First-principles data

We ran DFT (PBEsol) on the Ti₆CSb₂(111) surface (#225) (14.3 Å slab) and found that its work function is 4.04 eV.
When the MoCo₂(001) surface (#63) (8.2 Å slab) is calculated with DFT (r2SCAN) (remark: doubtful), the work function is 4.72 eV.
When the YPt₂In(010) surface (#11) (8.7 Å slab) is calculated with r²SCAN+SOC, the work function is 4.13 eV.
When the NiAu₆Cu₅(001) surface (#71) (17.9 Å slab) is calculated with DFT-LDA, the work function is 5.24 eV.
We ran DFT (PBEsol) on the Co₃Ag(11-20) surface (#187) (5.2 Å slab) and found that its work function is 4.47 eV.
We ran DFT (r2SCAN) on the TaB₂(110) surface (#141) (11.2 Å slab) and found that its work function is 4.17 eV. Measurements on TaB2 (P6/mmm) find a work function of 4.06 eV (extrapolated to 0 K from linear high-temperature dependence).
We ran hybrid DFT (HSE06) on the (100) surface of CaScTaIr2 (I-4m2) (8.7 Å film) and found that its work function is 3.39 eV.
When the (100) surface of Ca2Ir2Ni (Immm) (6.5 Å film) is calculated with DFT (r2SCAN), the work function is 3.49 eV.
When the CaFeIrP₂(100) surface (#119) (5.8 Å slab) is calculated with DFT (PBEsol) (remark: doubtful: the cells may differ in a second way, such as a distortion that only some of them made, so their differences needn't come from the stated change), the work function is 4.15 eV.
When the ZrTiPdIn(110) surface (#99) (12.8 Å slab) is calculated with DFT (PBEsol), the work function is 4.09 eV.
When the KAgF₃(100) surface (#62) (12.3 Å slab) is calculated with hybrid DFT (HSE06), the work function is 6.53 eV.
We ran DFT (r2SCAN) on a (101)-oriented film of Hf₂Ni₂Ga (slab thickness of about 12 Å, indexed in the ordered cell, Ni atoms nearest the surface replaced with Fe) (remark: doubtful) and found that its work function is 3.43 eV.
We ran DFT (PBEsol) on the Ac₄CoCl₅(100) surface (#71) (6.0 Å slab) and found that its work function is 2.60 eV.
We ran mTASK on a freestanding sheet of NbMo₄SSe₉ (#8) (1L nanosheet) (remark: doubtful) and found that its work function is 5.39 eV.
When the LaIrNi₂(11-20) surface (#160) (4.2 Å slab) is calculated with rMS-RPBEl, the work function is 3.86 eV.
We ran hybrid DFT (HSE06) on a (001)-oriented film of Au₅Zn₂Ga₂ (slab thickness of about 10 Å, indexed in the ordered cell, Au atoms nearest the surface replaced with Cu) and found that its work function is 4.21 eV.
We ran MVS on the Hf₂RuAu₆(001) surface (#12) (18.5 Å slab) and found that its work function is 4.41 eV.
When the Sc₂AsSe(11-20) surface (#166) (5.7 Å slab) is calculated with HISS, the work function is 3.43 eV.
When the BaCo₂Ga₅(100) surface (#71) (8.1 Å slab) is calculated with DFT (PBEsol), the work function is 3.81 eV.
When the ScPdIn₂(110) surface (#12) (11.2 Å slab) is calculated with vdW-DF2, the work function is 4.22 eV.
We ran DFT (PBEsol) on the Y₂ScAu(010) surface (#44) (12.7 Å slab) and found that its work function is 3.48 eV.
We ran DFT (PBEsol) on the LaYGa₂Al₂(11-20) surface (#164) (8.6 Å slab) and found that its work function is 4.01 eV.
When the (110) surface of MgRh2Al (P4/mmm) (8.5 Å film) is calculated with hybrid DFT (HSE06), the work function is 4.42 eV.
We ran DFT-LDA on the Hf₂Se₃(010) surface (#15) (16.7 Å slab) and found that its work function is 4.26 eV.